{"formula": "HfTa2S5Se", "sg": "P3m1", "xc": "r²SCAN+D3(BJ)", "formation enthalpy [eV atom⁻¹]": -1.39}
{"formula": "perovskite YGaO3", "sg": "Pnma, No. 62", "xc": "DFT (PBEsol)", "formation enthalpy [eV atom⁻¹]": -2.81}
{"formula": "ScAgF4", "sg": "P4/mmm, No. 123", "xc": "SevenNet-0 (machine-learned potential)", "formation enthalpy [eV atom⁻¹]": -2.86}
{"formula": "MgTa2C", "sg": "P63/mmc, No. 194", "xc": "revTPSS", "formation enthalpy [eV atom⁻¹]": -0.35}
{"formula": "Au2Ag2In", "sg": "C2/m, No. 12", "xc": "DFT (PBEsol)", "formation enthalpy [eV atom⁻¹]": -0.12}
{"formula": "Cd3Ga3Bi3SeS2", "sg": "Cm, No. 8", "xc": "DFT (LDA)", "formation enthalpy [eV atom⁻¹]": -0.29}
{"formula": "KYIn2Cl6", "sg": "R3, No. 146", "xc": "DFT (LDA)", "remark": "doubtful: it relaxed to a cell whose proportions differ from the given one's by over 8%", "formation enthalpy [eV atom⁻¹]": -1.77}
{"formula": "ordered In0.5Al0.5P0.25Sb0.5As0.25", "sg": "C2, No. 5", "xc": "DFT (PBEsol)", "formation enthalpy [eV atom⁻¹]": -0.20}
{"formula": "ordered InSn0.5Ge0.5Te2", "sg": "P2/m, No. 10", "xc": "MACE-MPA-0 (machine-learned potential)", "formation enthalpy [eV atom⁻¹]": -0.26}
{"formula": "ZrNbRuN3", "sg": "P6322, No. 182", "xc": "MACE-MPA-0 (machine-learned potential)", "formation enthalpy [eV atom⁻¹]": -0.70}
{"formula": "ordered In0.6Al0.4As0.4Sb0.6", "sg": "R3m, No. 160", "xc": "DFT (PBEsol)", "formation enthalpy [eV atom⁻¹]": -0.12}
{"formula": "TiTaAlC", "sg": "P-3m1, No. 164", "xc": "r²SCAN+SOC", "formation enthalpy [eV atom⁻¹]": -0.74}
{"formula": "Sn2F3Cl", "sg": "Cmcm, No. 63", "xc": "SOGGA", "remark": "doubtful: it includes the strain energy of another functional's geometry", "formation enthalpy [eV atom⁻¹]": -1.92}
{"formula": "LaNi2Si", "sg": "R-3m, No. 166", "xc": "MACE-MPA-0 (machine-learned potential)", "formation enthalpy [eV atom⁻¹]": -0.66}
{"formula": "ordered WS1.25Se0.75", "sg": "P3m1, No. 156", "xc": "HSE06+D3(BJ)", "formation enthalpy [eV atom⁻¹]": -0.87}
{"formula": "NbTe2IBr", "sg": "P-1, No. 2", "xc": "r²SCAN+D3(BJ)", "formation enthalpy [eV atom⁻¹]": -0.70}